With PBEsol with spin–orbit coupling, we obtain for La2Au6Si3 [P-62m, No. 189] a superconducting energy gap of 0.095 meV, a λ_L of 78 nm, a coherence length of 600 nm, an electronic specific heat coefficient γ including electron-phonon enhancement of 17 mJ/(K² mol of formula units), a spin-summed Fermi-level DOS of 0.43 per eV per atom and a plasma frequency ω_p of 3.1 eV.
Calculations on Na2MgCl4 [Pbam, No. 55] with r2SCAN meta-GGA yield a cell volume per atom of 22 Å³ per atom.